{"formula": "anatase (TiO2)", "case": "(110) facet, 4.0-Å-thick slab", "xc": "DFT-LDA", "ionization potential [eV]": 6.3, "measured": "TiO2 (anatase, I41/amd): ionisation energy = 7.3 eV (valence band maximum relative to vacuum)"}